First-principles data

orthorhombic Ti4CoC2 (Cmcm, orthorhombic); r²SCAN; states at the Fermi level 0.39 per eV per atom
monoclinic K2Sc2NpSe6 (C2/m, monoclinic); r2SCAN+rVV10; energy above hull 8 meV/atom; cohesive energy 4.67 eV/atom; density 4.60 g/cm³; formation energy with spin-orbit coupling -1.812 eV/atom
MnCoGe (P3m1); r²SCAN; elastic constant (C11) 270 GPa; elastic constant (C12) 125 GPa; elastic constant (C13) 69.0 GPa; elastic constant (C33) 169 GPa; elastic constant (C44) 45.3 GPa; elastic constant (C14) 3.6 GPa
triclinic Rb2HgU3Se8 (P1, triclinic); r2SCAN+rVV10; band centre from the valence band top (filled shells, U 5f) -1.07 eV; electrons per atom (filled shells, Se 4p) 4.4; band centre from the valence band top (filled shells, Se 4p) -2.23 eV
KBaHg6 (P-6m2); r²SCAN; volume 30.0 Å³/atom
tetragonal CsTl(SH)2 (I4/m, tetragonal); r2SCAN+rVV10; electron density of states mass 0.33 m_e; effective density of conduction states at 300 K 4.7e+18 per cm³; distance to the next conduction band 1.18 eV; hole mass 1.3 m_e; hole density of states mass 1.4 m_e; effective density of valence states at 300 K 4.3e+19 per cm³
triclinic La6CrSn2S14 (P1, triclinic); r²SCAN; elastic constant (C11) 69.3 GPa; elastic constant (C12) 46.1 GPa; elastic constant (C13) 48.0 GPa; elastic constant (C22) 97.8 GPa; elastic constant (C23) 36.8 GPa; elastic constant (C33) 100 GPa
MgRhAu2 (I4/mmm); r²SCAN; nearest neighbours (Mg–Au) 2.82 Å; nearest neighbours (Rh–Au) 2.82 Å
monoclinic Ca3PbTi4O12 (Pm, monoclinic); r2SCAN shifted to the HSE06 gap; refractive index at long wavelengths 2.32; electronic permittivity 5.36; refractive index at 589 nm 2.42; birefringence at long wavelengths 0.041; birefringence at 589 nm 0.049; Abbe number 17
orthorhombic CsTlPb2Cl6 (Amm2, orthorhombic); r2SCAN+rVV10; field gradient Vzz (Cs) 8.02 ×10²¹ V/m²; field gradient's asymmetry (Cs) 0.64; quadrupole coupling size (Cs) 0.665 MHz; highest NQR line (Cs) 0.136 MHz; field gradient Vzz (Tl) 4.37 ×10²¹ V/m²; field gradient's asymmetry (Tl) 0.55
rhombohedral Ba2ScWO6 (R-3m, rhombohedral); r2SCAN+U; field gradient Vzz (Ba) -2.78 ×10²¹ V/m²; field gradient's asymmetry (Ba) 0.01; quadrupole coupling size (Ba) 15.9 MHz; highest NQR line (Ba) 7.93 MHz; field gradient Vzz (Sc) -0.22 ×10²¹ V/m²; field gradient's asymmetry (Sc) 0.08
Zr2ON2 (Cc); r2SCAN + SOC; r2SCAN gap with the coupling 2.41 eV